Computed values

gas-phase reaction Hf(NMe2)2 → Hf(NMe2) + NMe2
functional: a collision-limit estimate on CCSD(T)//PBE0-D3(BJ)
remark: not checked against measurements
log10 of an upper bound on the high-pressure rate constant in s⁻¹ at 200 °C: -24.9
log10 of an upper bound on the high-pressure rate constant in s⁻¹ at 300 °C: -17.1
log10 of an upper bound on the high-pressure rate constant in s⁻¹ at 400 °C: -11.7

cubic Ga12PtY4 in No. 229, at the r2SCAN equilibrium geometry
functional: r2SCAN with spin–orbit coupling + Boltzmann transport with a constant mean free path
remark: not checked against measurements
transverse orbital magnetoresistance Δρ/ρ at Bλ = 100 T nm (averaged over three axes): 7.8 %
transverse orbital magnetoresistance Δρ/ρ at Bλ = 1000 T nm (averaged over three axes): 210 %
orbital magnetoresistance with field parallel to current (average of three axes, B times mean free path = 100 T nm): 4.7 %
orbital magnetoresistance with field parallel to current (average of three axes, B times mean free path = 1000 T nm): 33 %

aniline adsorbed on bare α-Al2O3(0001), coverage 0.73 per nm², intact
functional: RPA+rSE@PBEsol//r2SCAN+rVV10
E_slab+ads − E_slab − E_ads,free: -2.17 eV

polar orthorhombic Hf0.5Zr0.5O2 (space group 29) with a cation-site Ce fraction of 12.5%, (001) film, equibiaxial strain 0%, one SQS realization, cell contents Hf14Zr14Ce4O64
functional: r2SCAN+rVV10
remark: not checked against measurements
unit-cell edge length a: 5.289 Å
lattice parameter b: 5.093 Å
c-axis length: 5.123 Å

the gas-phase dissociative electron attachment e⁻ + SiOBr2 → SiBr2 + O⁻
functional: B2GP-PLYP-D3(BJ)//ωB97X-D3(BJ)
remark: not checked against measurements
0 K thermochemical threshold energy: 4.08 eV

diamond cubic Si in Fd-3m, Ge on Si's site next to interstitial Cu, charge +1, atom: Cu with 9 Si at 2.41 to 2.76 Å and 1 Ge at 2.78 Å, part of the defect
functional: HSE06 ΔSCF on r2SCAN geometries
remark: such values missed their lab check, which had only other elements; one k-point can split like atoms by about 0.3 eV
ΔE_B(Cu 2p) relative to Cu_i (q = +1): -0.03 eV

one O2 molecule on free-standing monolayer 1H-WS2 with two S vacancies, one in each face and as close as they can be
functional: rev-vdW-DF2 on r2SCAN+rVV10 geometries
remark: r2SCAN+rVV10 missed its lab check on the few such cases measured; one such state, which may not be the lowest
energy relative to the free gas (dissociated and chemisorbed): -8.81 eV

(0001) face of β-Si3N4 bearing 6.0 NH2 and 6.0 NH per 100 Å², reaction N-SiH2I* + H → N-SiH2* + HI (ligand's removal by a hydrogen atom; following N-H* + SiH2I2 → N-SiH2I* + HI; the grafted Si is bonded to one NH of the surface), 1.50 nm² supercell
functional: rev-vdW-DF2//r2SCAN+rVV10
remark: not checked against measurements; no other adsorption site was searched
E_ads before reaction (negative = bound): -0.16 eV

orthorhombic Hf0.5Zr0.5O2 MIM structure (W(001) electrodes, O excess of 6.0 atoms/nm²), O atom (bonded to 1 Al at 1.82 Å, 1 W at 2.13 Å and 1 Zr at 2.18 Å; bonded to the added Al; 2.0 Å into the orthorhombic Hf0.5Zr0.5O2 from the electrode's outer plane that the polarization points towards) at Al on Zr's site (3.1 Å into the orthorhombic Hf0.5Zr0.5O2 from the electrode's outer plane that the polarization points towards) in a stack
functional: LAK ΔSCF on r2SCAN geometries
remark: atoms' shifts narrowly missed their lab check; one small model of the interface; the stack has a lower, rebuilt form; the oxide's binding energies are probably too high
O 1s binding energy relative to the Fermi level, calibrated to one measured line: 530.02 eV

gas-phase dissociative ionization e⁻ + Te(NMe2)(OH) → Te(OH) + NMe2⁺ + 2 e⁻
functional: B2GP-PLYP-D3(BJ)//ωB97X-D3(BJ)
remark: not checked against measurements; a ground state's spin is unsure; the ion is taken intact, though it has a lower isomer
0 K thermochemical threshold energy: 10.81 eV

rhombohedral aluminium fluoride, Cr in an interstitial position
functional: HSE06
remark: the guest may have taken a host atom's site
nearest-neighbour Cr–F distance, charge state +3: 1.83 Å
nearest-neighbour Cr–F distance, charge state -1: 2.05 Å
nearest-neighbour Cr–F distance, charge state -2: 2.06 Å

Ca/Si co-substituted wurtzite GaN with cation-site fractions of 16.7% Ca and 16.7% Si, σ = 0, monodomain, single SQS configuration, Ga32Ca8Si8N48
functional: PBEsol
remark: the same calculation in r2SCAN+rVV10 missed its lab check
piezoelectric strain constant d31: -2.3 pm/V
piezoelectric strain constant d15: -4.3 pm/V

polar Pca2₁ Hf0.5Zr0.5O2 containing La on 6.25% of cation sites together with compensating O-site vacancies on 1.56% of O sites, (001) film, equibiaxial strain +3%, one SQS realization, cell contents Hf15Zr15La2O63
functional: r2SCAN+rVV10
effective coordination number of lanthanum: 6.5
average bond length of La: 2.419 Å
effective coordination number of hafnium: 6.3
average bond length of Hf: 2.140 Å
effective coordination number of zirconium: 6.2
average bond length of Zr: 2.146 Å

polar orthorhombic ZrO2 (space group 29) with a cation-site C fraction of 3.12%, no applied stress, one quasirandom Zr31CO64 supercell, single-domain homogeneous reversal by way of the T phase (P4_2/nmc)
functional: r2SCAN
remark: not checked against measurements
activation barrier for ferroelectric switching: 78.6 meV per formula unit
end-point energy difference of the switching path (final minus initial) at fixed dopant arrangement: 0.0 meV per formula unit
P_sp (half the switching charge along c): 49.4 μC/cm²

ZrCp(NMe2)3 adsorbed on amorphous HfO2 with 6.7 OH per nm², non-dissociative adsorption, θ = 0.84 nm⁻²
functional: r2SCAN+rVV10
remark: one small patch, and a learned potential made the glass; a bond of the surface opens
closest bonding distance of adsorbate N to surface Hf: 2.34 Å
closest bonding distance of adsorbate Zr to surface O: 2.14 Å
largest Zr-N bond length change, adsorbed minus free molecule: 0.304 Å
largest Zr-C bond length change, adsorbed minus free molecule: 0.139 Å
largest C-N bond length change, adsorbed minus free molecule: 0.020 Å

one Rh atom on free-standing pristine graphene, at 2% biaxial tension
functional: rev-vdW-DF2 on r2SCAN+rVV10 geometries
remark: the same calculation in r2SCAN+rVV10 missed its lab check
adsorption energy at the most stable site, relative to the isolated atom (positive = bound): 1.97 eV
transition-state energy for penetration relative to the free atom: 6.08 eV